Calculations on Si on Ga's site in wurtzite GaN (P63mc) (charge +1, C3v symmetry) with HSE06 at r2SCAN's lattice yield an average distance between the defect Si atom and 4 neighboring N atoms of 1.783 Å.